Computed values

Compound & Symmetry & Theory & Result \\
\hline
Zr$_{5}$HgBi$_{3}$ & #193 & DFT-r2SCAN & crystallographic density D$_{x}$ 10.32 g/cm³; E$_{compound}$ − E$_{competing}$ phases -55 meV per atom; atomization energy per atom 4.45 eV atom⁻¹; density of states at the Fermi energy 0.43 per eV per atom \\
ThPtSi & #109 & DFT-r2SCAN & volume per atom 21 A^3/atom \\
GaGeSiAs & #160 & DFT-r2SCAN & formation enthalpy -0.2 eV atom⁻¹ \\
NaCaN & #129 & DFT-r2SCAN & net magnetization 0.0 μB/atom \\